Computed values

MoO (space group P42/mmc)
functional: r2SCAN+U
maximum on-site magnetic moment: 2.01 Bohr magnetons
saturation magnetisation μ_0M_s: 0.00 T
energy gain of the FM state over the most stable alternative spin configuration: -394.7 meV per magnetic atom

MgMn(CN2)2 (space group No. 166)
functional: r²SCAN
maximum on-site magnetic moment: 4.18 Bohr magnetons
saturation magnetisation μ_0M_s: 0.00 T
energy gain of the FM state over the most stable alternative spin configuration: -25 meV per magnetic atom

Ca3GaO (space group Pm-3m)
functional: r²SCAN
maximum on-site magnetic moment: 0.22 Bohr magnetons
saturation magnetisation μ_0M_s: 0.00 T
absolute value of the spin polarization at EF: 0.00 %
energy gain of the FM state over the most stable alternative spin configuration: -12.4 meV per magnetic atom

CrMn4Cu2Al5Si6 (space group No. 99)
functional: r²SCAN
maximum on-site magnetic moment: 0.96 Bohr magnetons
saturation magnetisation μ_0M_s: 0.02 T
absolute value of the spin polarization at EF: 70 %
energy gain of the FM state over the most stable alternative spin configuration: -15 meV per magnetic atom

Hf6VN7 (space group No. 148)
functional: r²SCAN
maximum on-site magnetic moment: 1.83 Bohr magnetons
saturation magnetisation μ_0M_s: 0.00 T
absolute value of the spin polarization at EF: 0.00 %
energy gain of the FM state over the most stable alternative spin configuration: -78 meV per magnetic atom

Y3Cu3O8 (space group P21)
functional: r2SCAN+U
maximum on-site magnetic moment: 0.62 Bohr magnetons
saturation magnetisation μ_0M_s: 0.00 T
energy gain of the FM state over the most stable alternative spin configuration: -47 meV per magnetic atom

MgCrRhS4 (space group No. 74)
functional: r²SCAN
maximum on-site magnetic moment: 2.75 Bohr magnetons
saturation magnetisation μ_0M_s: 0.00 T
energy gain of the FM state over the most stable alternative spin configuration: -9 meV per magnetic atom

MnIr4Ga6Ge2 (space group No. 98)
functional: r²SCAN
maximum on-site magnetic moment: 3.02 Bohr magnetons
saturation magnetisation μ_0M_s: 0.00 T
absolute value of the spin polarization at EF: 0.00 %
energy gain of the FM state over the most stable alternative spin configuration: -22 meV per magnetic atom

MnGe3O8 (space group No. 65)
functional: HSE06
maximum on-site magnetic moment: 2.59 Bohr magnetons
saturation magnetisation μ_0M_s: 0.00 T
energy gain of the FM state over the most stable alternative spin configuration: -3 meV per magnetic atom

NiPd(BO3)2 (space group R-3)
functional: r2SCAN+U
maximum on-site magnetic moment: 1.71 Bohr magnetons
saturation magnetisation μ_0M_s: 0.00 T
energy gain of the FM state over the most stable alternative spin configuration: -2 meV per magnetic atom

Fe2Zn (space group No. 71)
functional: r²SCAN
maximum on-site magnetic moment: 2.75 Bohr magnetons
saturation magnetisation μ_0M_s: 1.62 T
absolute value of the spin polarization at EF: 55 %
energy gain of the FM state over the most stable alternative spin configuration: 60 meV per magnetic atom

K3Bi3Ti4V2O18 (space group No. 6)
functional: r²SCAN
maximum on-site magnetic moment: 0.64 Bohr magnetons
saturation magnetisation μ_0M_s: 0.00 T
energy gain of the FM state over the most stable alternative spin configuration: -63 meV per magnetic atom

MgCoCrS4 (space group No. 74)
functional: r²SCAN
maximum on-site magnetic moment: 2.73 Bohr magnetons
saturation magnetisation μ_0M_s: 0.00 T
energy gain of the FM state over the most stable alternative spin configuration: -9 meV per magnetic atom

Cs5CuNi2Al2O10 (space group No. 1)
functional: HSE06
remark: the magnetic order is undecided
maximum on-site magnetic moment: 0.83 Bohr magnetons
saturation magnetisation μ_0M_s: 0.00 T
energy gain of the FM state over the most stable alternative spin configuration: 0.0 meV per magnetic atom

SrVO3 (space group C2221)
functional: r²SCAN
maximum on-site magnetic moment: 0.80 Bohr magnetons
saturation magnetisation μ_0M_s: 0.19 T
absolute value of the spin polarization at EF: 98 %
energy gain of the FM state over the most stable alternative spin configuration: 32 meV per magnetic atom

orthorhombic gadolinium scandate
functional: r²SCAN
maximum on-site magnetic moment: 6.85 Bohr magnetons
saturation magnetisation μ_0M_s: 0.00 T
energy gain of the FM state over the most stable alternative spin configuration: -2 meV per magnetic atom

KCuZnAs (space group No. 160)
functional: r2SCAN+rVV10
remark: the magnetic order is undecided
maximum on-site magnetic moment: 0.09 Bohr magnetons
saturation magnetisation μ_0M_s: 0.09 T
absolute value of the spin polarization at EF: 25 %

sodium hexafluorochromate(III) (space group No. 206)
functional: HSE06
remark: the magnetic order is undecided
maximum on-site magnetic moment: 2.45 Bohr magnetons
saturation magnetisation μ_0M_s: 0.26 T
energy gain of the FM state over the most stable alternative spin configuration: 0.0 meV per magnetic atom

CuMg4O5 (space group No. 87)
functional: r2SCAN+U
maximum on-site magnetic moment: 0.68 Bohr magnetons
saturation magnetisation μ_0M_s: 0.00 T
energy gain of the FM state over the most stable alternative spin configuration: -113 meV per magnetic atom

Pb2Cu3InO7 (space group No. 47)
functional: r²SCAN
maximum on-site magnetic moment: 0.32 Bohr magnetons
saturation magnetisation μ_0M_s: 0.00 T
absolute value of the spin polarization at EF: 0.00 %
energy gain of the FM state over the most stable alternative spin configuration: -11 meV per magnetic atom

Rb6Ni5O9(O2) (space group No. 2)
functional: r2SCAN+U
remark: the magnetic order is undecided
maximum on-site magnetic moment: 0.82 Bohr magnetons
saturation magnetisation μ_0M_s: 0.11 T
energy gain of the FM state over the most stable alternative spin configuration: 0.0 meV per magnetic atom

Y4Cr2NbSbO14 (space group No. 5)
functional: r2SCAN+U
remark: the magnetic order is undecided
maximum on-site magnetic moment: 2.43 Bohr magnetons
saturation magnetisation μ_0M_s: 0.26 T
energy gain of the FM state over the most stable alternative spin configuration: -1 meV per magnetic atom

PtVO4 (space group No. 65)
functional: r2SCAN+U
maximum on-site magnetic moment: 0.84 Bohr magnetons
saturation magnetisation μ_0M_s: 0.00 T
energy gain of the FM state over the most stable alternative spin configuration: -17 meV per magnetic atom

Sr2GeMoO6 (space group P4/mmm)
functional: r2SCAN+rVV10
maximum on-site magnetic moment: 0.74 Bohr magnetons
saturation magnetisation μ_0M_s: 0.00 T
absolute value of the spin polarization at EF: 0.00 %
energy gain of the FM state over the most stable alternative spin configuration: -77 meV per magnetic atom

Gd2CdO4 (space group No. 227)
functional: r²SCAN
maximum on-site magnetic moment: 6.85 Bohr magnetons
saturation magnetisation μ_0M_s: 0.00 T
energy gain of the FM state over the most stable alternative spin configuration: -4 meV per magnetic atom

Li2MnF4 (space group No. 59)
functional: r2SCAN+U
maximum on-site magnetic moment: 4.08 Bohr magnetons
saturation magnetisation μ_0M_s: 0.00 T
energy gain of the FM state over the most stable alternative spin configuration: -11 meV per magnetic atom

Sc4MgRu5 (space group No. 123)
functional: r²SCAN
remark: the magnetic order is undecided
maximum on-site magnetic moment: 0.27 Bohr magnetons
saturation magnetisation μ_0M_s: 0.05 T
absolute value of the spin polarization at EF: 22 %
energy gain of the FM state over the most stable alternative spin configuration: 0.0 meV per magnetic atom

Co3Ni2Pt3Cu (space group C2)
functional: r²SCAN
maximum on-site magnetic moment: 2.14 Bohr magnetons
saturation magnetisation μ_0M_s: 0.88 T
absolute value of the spin polarization at EF: 57 %
energy gain of the FM state over the most stable alternative spin configuration: 74 meV per magnetic atom

PmNi3Ge2 (space group No. 191)
functional: r²SCAN
remark: 4f moments left out
maximum on-site magnetic moment: 0.34 Bohr magnetons
saturation magnetisation μ_0M_s: 0.14 T
absolute value of the spin polarization at EF: 7 %
energy gain of the FM state over the most stable alternative spin configuration: 8 meV per magnetic atom

La6MgIn (space group P-6m2)
functional: r²SCAN
remark: the magnetic order is undecided
maximum on-site magnetic moment: 0.11 Bohr magnetons
saturation magnetisation μ_0M_s: 0.04 T
absolute value of the spin polarization at EF: 22 %
energy gain of the FM state over the most stable alternative spin configuration: 2 meV per magnetic atom

MgNiMnF6 (space group No. 33)
functional: r2SCAN+U
remark: the magnetic order is undecided
maximum on-site magnetic moment: 4.26 Bohr magnetons
saturation magnetisation μ_0M_s: 0.34 T
energy gain of the FM state over the most stable alternative spin configuration: -13 meV per magnetic atom

Lu3C2 (space group No. 164)
functional: r2SCAN+D4
remark: the magnetic order is undecided
maximum on-site magnetic moment: 0.07 Bohr magnetons
saturation magnetisation μ_0M_s: 0.12 T
absolute value of the spin polarization at EF: 40 %